First-principles data

## RuMgO4, film, in (001) orientation,, ~8 Å thick ({101} of the parent tetragonal lattice), outermost O replaced by Se
PBEsol results
mean distance to the nearest neighbour: 1.921 Å
height between the outermost atoms: 8.266 Å
distance from a replaced site to the nearest atom of the rest of the film: 2.329 Å

## NbSiC2 (Pmn21, No. 31)
r²SCAN results
lattice constant a: 3.183 Å
lattice constant b: 6.820 Å
lattice constant c: 4.488 Å
density: 4.943 g/cm³
mean distance to the nearest neighbour: 1.938 Å
shortest distance between two atoms: 1.894 Å

## SnGe2 (Cmcm, No. 63)
PBEsol results
volume: 26.5 Å³ per atom

## MgCaGe (Pnma, No. 62), (100) facet, film thickness 11.1 Å
PBEsol results
remark: doubtful
work function: 2.12 eV

## InCdPS (R3m, No. 160), (11-20) facet, film thickness 6.2 Å
AM05 results
computed band gap: 1.44 eV

## Ga2Mn2S5 (P-3m1, No. 164), neutral H in an interstitial position, 36 atoms/cell
rVV10 results
remark: not the ground state; doubtful: the moment doesn't fit the electron count, so bands are partly filled on this k-mesh
density of states within about 0.4 eV of the Fermi level: 0.285 states/eV per atom
spin polarisation near the Fermi level: 20.11 %
net spin moment of the cell: 37.23 μB
largest spin moment on one atom: 4.214 μB

## Al4GaCu7 (P-1, No. 2)
PET-OMat-S (machine-learned potential) results
remark: without LO-TO splitting
highest zone-center phonon: 340 cm⁻¹

## beta-GaS (P63/mmc), In substituting for S, 1 in 16
PBEsol+D3(BJ) results
remark: doubtful
net spin moment of the cell: 0.089 μB
largest spin moment on one atom: 0.015 μB